DFT results

Calculations on cubic MgRh₂Si (Fm-3m) with r2SCAN meta-GGA yield a density of 8.14 g/cm³, an energy above competing phases of -6 meV/atom, a cohesive energy of 5.11 eV/atom and a states at Fermi level of 0.24 per eV per atom.

Calculations on tetragonal BaPtSn₃ (I4mm) with r2SCAN+rVV10 yield a density of 8.56 g/cm³, an energy above competing phases of -70 meV/atom, a cohesive energy of 4.51 eV/atom and a states at Fermi level of 0.34 per eV per atom.

Calculations on monoclinic RhV₂S₄ (C2/m) with r2SCAN+rVV10 yield a density of 5.00 g/cm³, an energy above competing phases of 40 meV/atom, a cohesive energy of 5.05 eV/atom and a states at Fermi level of 0.47 per eV per atom.

With r2SCAN meta-GGA, we obtain for monoclinic La₂MgSnO₆ (P2₁/c) a density of 6.62 g/cm³, an energy above competing phases of -12 meV/atom and a cohesive energy of 6.05 eV/atom.

With r2SCAN meta-GGA, we obtain for orthorhombic TbDy₂Pd (Pnma) a density of 8.91 g/cm³, an energy above competing phases of -1 meV/atom and a states at Fermi level of 0.95 per eV per atom.

With r2SCAN+rVV10, we obtain for LaRuGa3 (Pm-3m) a density of 7.94 g/cm³, a cohesive energy of 4.58 eV/atom and a states at Fermi level of 0.522 per eV per atom.

With r2SCAN+rVV10, we obtain for Li5InSe4 (Pmmn) a density of 3.53 g/cm³, an energy above competing phases of 31 meV/atom and a cohesive energy of 3.39 eV/atom.

With r2SCAN meta-GGA, we obtain for trigonal Sc₂Hf₃N₄ (P-3m1) a density of 9.67 g/cm³, an energy above competing phases of 129 meV/atom, a cohesive energy of 6.91 eV/atom and a states at Fermi level of 0.32 per eV per atom.

With r2SCAN+rVV10, we obtain for orthorhombic YGa (Cmcm) a density of 5.57 g/cm³, an energy above competing phases of -33 meV/atom, a cohesive energy of 4.46 eV/atom and a states at Fermi level of 0.53 per eV per atom.

Calculations on hexagonal CaPt₃Ga₂ (P6/mmm) with r2SCAN meta-GGA yield a density of 11.89 g/cm³, an energy above competing phases of -30 meV/atom, a cohesive energy of 5.07 eV/atom and a states at Fermi level of 0.20 per eV per atom.

Calculations on Cu7Cd4Ge (P-1) with r2SCAN meta-GGA yield a density of 9.08 g/cm³, an energy above competing phases of 107 meV/atom, a cohesive energy of 2.85 eV/atom and a states at Fermi level of 0.24 per eV per atom.

With r2SCAN meta-GGA, we obtain for cubic CrRh₃ (Pm-3m) a density of 11.05 g/cm³, an energy above competing phases of -27 meV/atom, a cohesive energy of 5.11 eV/atom and a states at Fermi level of 0.95 per eV per atom.

Calculations on YBi2O4Br (P4/mmm) with r2SCAN+rVV10 yield a density of 7.90 g/cm³, an energy above competing phases of -83 meV/atom and a cohesive energy of 5.02 eV/atom.

Calculations on tetragonal In₂GeTe₄ (I-4) with r2SCAN+rVV10 yield a density of 5.33 g/cm³, an energy above competing phases of 111 meV/atom and a cohesive energy of 2.98 eV/atom.

Calculations on orthorhombic Ti₆Co₅ (Cmmm) with r2SCAN meta-GGA yield a density of 6.26 g/cm³, an energy above competing phases of 101 meV/atom, a cohesive energy of 4.97 eV/atom and a states at Fermi level of 0.70 per eV per atom.

Calculations on trigonal Hf₅Sn₂ (P-3m1) with r2SCAN meta-GGA yield a density of 12.46 g/cm³, an energy above competing phases of 76 meV/atom, a cohesive energy of 5.73 eV/atom and a states at Fermi level of 0.60 per eV per atom.

With r2SCAN meta-GGA, we obtain for Pd4AlSb (Pnma) a density of 9.86 g/cm³, an energy above competing phases of 17 meV/atom, a cohesive energy of 4.39 eV/atom and a states at Fermi level of 0.20 per eV per atom.

With HSEsol, we obtain for In15BTe8S16 (Cm) a density of 4.52 g/cm³ and an energy above competing phases of 38 meV/atom.

Calculations on RbKMn2Ga4(PO4)6·4H2O (C2) with r2SCAN+U yield a density of 3.29 g/cm³ and an energy above competing phases of -3 meV/atom.

With r2SCAN+rVV10, we obtain for triclinic IrSi₃P₃ (P1) a density of 5.29 g/cm³, an energy above competing phases of 114 meV/atom and a cohesive energy of 5.09 eV/atom.

Calculations on tetragonal WMo₂O₆ (P4₂/mnm) with r2SCAN+U+rVV10 yield a density of 7.39 g/cm³ and an energy above competing phases of -10 meV/atom.

With r2SCAN+rVV10, we obtain for monoclinic Cs₂Zn₃SnP₄ (Cm) a density of 4.69 g/cm³, an energy above competing phases of 14 meV/atom and a cohesive energy of 2.86 eV/atom.

With r2SCAN meta-GGA, we obtain for orthorhombic LiCo₂Ni₅ (Fmm2) a density of 8.20 g/cm³, an energy above competing phases of 32 meV/atom, a cohesive energy of 4.27 eV/atom and a states at Fermi level of 0.70 per eV per atom.

With r2SCAN+U+rVV10, we obtain for perovskite Mn₂CrSbO₆ a density of 5.97 g/cm³ and an energy above competing phases of 17 meV/atom.

With r2SCAN+rVV10, we obtain for CaCdGa (C2/m) a density of 5.34 g/cm³, an energy above competing phases of 9 meV/atom, a cohesive energy of 2.67 eV/atom and a states at Fermi level of 0.35 per eV per atom.

With r2SCAN+U, we obtain for monoclinic ZrMoO₄ (P2/c) a density of 5.76 g/cm³ and an energy above competing phases of 75 meV/atom.

With r2SCAN meta-GGA, we obtain for tetragonal BaCa₃Zr₄O₁₂ (P4/mmm) a density of 4.78 g/cm³, an energy above competing phases of 149 meV/atom and a cohesive energy of 6.70 eV/atom.

With r2SCAN meta-GGA, we obtain for rhombohedral YMg₃V₄O₁₂ (R3) (no spin) a density of 4.72 g/cm³, a cohesive energy of 5.92 eV/atom and a states at Fermi level of 0.393 per eV per atom.

Calculations on monoclinic Zr₃SnO₇ (P2₁) with r2SCAN meta-GGA yield a density of 5.16 g/cm³, an energy above competing phases of 103 meV/atom and a cohesive energy of 6.87 eV/atom.

Calculations on tetragonal NdPt₂Zn₉ (I4₁/amd) with r2SCAN meta-GGA yield a density of 9.80 g/cm³, an energy above competing phases of 0 meV/atom and a states at Fermi level of 0.44 per eV per atom.

Calculations on wurtzite BeO with r2SCAN meta-GGA yield a density of 3.03 g/cm³, an energy above competing phases of -2964 meV/atom and a cohesive energy of 6.30 eV/atom. When BeO (P63mc) is measured, the density is 3 g/cm³ (alpha, hexagonal) and the cohesive energy is 281 kcal/mol (atomization energy per formula unit).

With r2SCAN meta-GGA, we obtain for orthorhombic Sr₁₁Ag₄In₉ (Cmmm) a density of 5.42 g/cm³, an energy above competing phases of 33 meV/atom, a cohesive energy of 2.66 eV/atom and a states at Fermi level of 0.38 per eV per atom.